First-principles data

At the GGA-PBEsol level, hexagonal CdNaSb (space group P6₃/mmc, no. 194) (remark: doubtful: the gap is so narrow that the bands may be crossed or inverted) shows a calculated direct gap Eg,dir of 0.047 eV. At the r²SCAN level, orthorhombic Hg₃PbS₂Te₂ (space group Amm2, no. 38) shows an average volume per atom of 31 Å³ per atom.